Task: estimate the SG4 result for Sr3PbSn2O9 (P-3m1) (at 8 GPa).
Answer: calculated band-gap energy 0.9 eV